{"compound": "VPd2", "space_group": "Cmcm", "method": "PBEsol+DMFT", "largest screened d-shell local moment in the paramagnetic phase [Bohr magnetons]": 0.920, "max. d-shell μ_inst [Bohr magnetons]": 2.157, "quasiparticle mass renormalisation": 1.808}
{"compound": "V₂AlC MAX phase", "space_group": "P6₃/mmc, no. 194", "method": "PBEsol+DMFT", "largest screened d-shell local moment in the paramagnetic phase [Bohr magnetons]": 0.136, "max. d-shell μ_inst [Bohr magnetons]": 1.792, "quasiparticle mass renormalisation": 1.214}